crystal; space group; system; theory; density [g/cm³]; cohesive energy [eV/atom]; states at Fermi level [per eV per atom]
AuRbO3; Pm-3m; spin-unpolarized; r2SCAN meta-GGA; 7.97; 2.71; 1.60